Q: What does r2SCAN give for TaNi2Si2 (I4/mmm, No. 139) (in the HfNi2Si2 lattice)?
A: The ρ × λ parallel to the c axis is 14.56 10⁻¹⁶ Ω m².

Q: What does PBEsol give for BaCaW2O8 (I-4) (remark: doubtful)?
A: The electron effective mass is 2.08 m_e.

Q: What does PBEsol give for EuSrSb2As2 (Pm, No. 6)?
A: The magnetic moment per atom is 1.12 Bohr magnetons per atom.

Task: estimate the HSE06 result for Ga2PSb (Cm) (on the lattice of Ga2AsSb).
Answer: calculated smallest direct gap 0.697 eV

Task: estimate the PET-OMat-S (machine-learned potential) result for LaCoSn5 (P4/mmm, No. 123).
Answer: volume per atom 24.5 A^3/atom

Q: What does GW (G0W0 from HSE06) give for SiGe3Cl8 (Pm, No. 6)?
A: The calculated E_gap is 3.85 eV.

Q: What does PBEsol give for TiTaVC2 (C2) (remark: doubtful: it relaxed to a cell whose proportions differ from the given one's by over 8%)?
A: The volume per atom is 11.8 A^3/atom.

Task: estimate the PET-OMat-S (machine-learned potential) result for Ir4Ni (R-3m, No. 166) (under biaxial strain of -1% in the (0001) plane).
Answer: lowest ω_opt(Γ) (< 0 if imaginary) 65.80 1/cm

Q: What does r2SCAN give for ScCoFeGe2 (I-4m2) (-2.25% biaxial strain in the (001) plane, other dimensions held) (remark: without LO-TO splitting)?
A: The top zone-centre optical mode is 368 1/cm.

Task: estimate the Stillinger-Weber (force field) result for Hg3Se2Te (P3m1, No. 156).
Answer: C44 15.30 GPa, Voigt-Reuss-Hill Poisson ratio ν_VRH 0.344, longitudinal acoustic velocity (polycrystalline average) 2.909 km s⁻¹, aggregate shear-wave velocity VS 1.418 km s⁻¹ and Debye temperature derived from elastic moduli 152.8 K

Task: estimate the rSCAN result for ScInN2 (P-4m2, No. 115) (uniaxial [001] strain of -1.5%).
Answer: volume per atom 15.0 A^3/atom

Q: What does r2SCAN give for MgHg3SeTe3 (R3m, No. 160)?
A: The a-axis length is 4.572 Å, the c-axis length is 44.49 Å, the theoretical density is 6.729 g/cc, the average nearest-neighbour interatomic distance is 2.765 Å, the minimum first-shell coordination distance d_min of Hg is 2.675 Å and the first-shell Hg bond distance (max.) is 2.853 Å.

Task: estimate the PBEsol result for K4SeTe (P4/mmm).
Answer: electron effective mass 0.31 m_e

Q: What does MEAM (force field) give for PdAl (P213) (remark: without LO-TO splitting)?
A: The top zone-centre optical mode is 312 1/cm.

Q: What does r2SCAN give for Ru2CoAl4 (R-3m) (+2% uniaxial strain along [11-20])?
A: The DOS within ~0.2 eV of EF is 0.494 states/eV per atom, the strain energy per atom is 3.713 meV atom⁻¹ and the σ (uniaxial, tension positive) is 4.258 GPa.

Task: estimate the rSCAN result for CsRbK2OI2 (I4mm, No. 107).
Answer: calculated smallest direct gap 1.736 eV